| Compound | Case | Functional | Remark | Zn 2p3/2 binding energy (referenced to the vacuum level of the adsorbate-free surface, calibrated to one measured line) [eV] |
|---|---|---|---|---|
| hydroxylated wurtzite ZnO(0001), with 5.6 bridging OH per nm² | surface Zn atom (bonded to 4 O; 1.3 Å below the adsorbate-free surface's top heavy atom; one of 2 alike) beside the adsorbed product of the step O-SnMe3* + H2O → O-SnMe2(OH)* + CH4 (earlier: SnMe4 binds at O-H and loses Me as CH4), coverage 0.92 per nm² | HSE06 ΔSCF on r²SCAN+rVV10 geometries | its lab check passed, but had no case like this; the slab has an unscreened polarization field; the slab's own field lowers the top's lines by roughly 0.2 eV against the substrate's; its calibration, in a metal, may not carry over; the product may have lower forms | 1024.55 |